Calculations on Zr10PdPt [C2/m] with PBEsol yield a lowest zone-center optical phonon frequency (negative if imaginary) of 15.83 cm⁻¹.
With PBEsol, we obtain for FeIrPdGa [F-43m, cubic] a lowest zone-center optical phonon frequency (negative if imaginary) of 102.0 cm⁻¹.
With PBEsol, we obtain for Tl3CdBi [P2_1/m, monoclinic] a lowest zone-center optical phonon frequency (negative if imaginary) of 21.91 cm⁻¹.
With PBEsol+D3, we obtain for matlockite-type BaFCl [P4/nmm, tetragonal] (keeping the BaFBr lattice) a lowest zone-center optical phonon frequency (negative if imaginary) of 75.16 cm⁻¹.
Calculations on LaPd4Si [Cmmm, orthorhombic] with MACE-MPA-0 (machine-learned potential) yield a lowest zone-center optical phonon frequency (negative if imaginary) of 53.27 cm⁻¹.
Calculations on Ni8Al [I4/mmm, tetragonal] with MACE-MPA-0 (machine-learned potential) yield a lowest zone-center optical phonon frequency (negative if imaginary) of 162.3 cm⁻¹.
With MACE-MPA-0 (machine-learned potential), we obtain for ZrCu2Si [P6_3/mmc, hexagonal] a lowest zone-center optical phonon frequency (negative if imaginary) of 98.29 cm⁻¹.
Calculations on K3AlP2 [C2/c, monoclinic] with MACE-MPA-0+D3(BJ) (machine-learned potential) (remark: doubtful: it relaxed to a cell whose proportions differ from the given one's by over 8%) yield a lowest zone-center optical phonon frequency (negative if imaginary) of 21.54 cm⁻¹.
Calculations on MnFe2Pt2Co5 [P4mm] with PET-OMat-S (machine-learned potential) yield a lowest zone-center optical phonon frequency (negative if imaginary) of 60.17 cm⁻¹.
Calculations on HfSiO4 [F-43m, cubic] (uniaxial strain ∥ [110]: +1.2%) with PBEsol yield a lowest zone-center optical phonon frequency (negative if imaginary) of 48.34 cm⁻¹, an average ε_∞ of 2.257 and a direction-averaged n(0) of 1.502. Experiment gives unstrained HfSiO4 (phase not stated) an electronic permittivity of 3.8.
With PBEsol+U, we obtain for CaMg6Lu [P-6m2] a lowest zone-center optical phonon frequency (negative if imaginary) of 60.68 cm⁻¹.
Calculations on MgPb5Se2Te4 [P3m1, trigonal] with GAM yield a lowest zone-center optical phonon frequency (negative if imaginary) of 10.97 cm⁻¹.
With HSE06+D3(BJ), we obtain for C4HClN2S2 [P2_1/c, monoclinic] a lowest zone-center optical phonon frequency (negative if imaginary) of 24.45 cm⁻¹.
With PET-OMat-S (machine-learned potential), we obtain for Cd10SSeTe8 [C2/m, monoclinic] a lowest zone-center optical phonon frequency (negative if imaginary) of -85.55 cm⁻¹.
With EAM (force field), we obtain for Cu7Ag [Fm-3m, cubic] a lowest zone-center optical phonon frequency (negative if imaginary) of 56.39 cm⁻¹.
With SevenNet-0+D3(BJ) (machine-learned potential), we obtain for Ba2Ag2ZnO2Te2 [I4/mmm, tetragonal] a lowest zone-center optical phonon frequency (negative if imaginary) of 45.39 cm⁻¹.